formula, space group, system, theory, calculated band gap [eV]
NaMnAs, P4/nmm, -, HSE, 1.7
Ba1 Bi1 F6, C2, start: HSE06, GW (G0W0 from HSE06), 4.1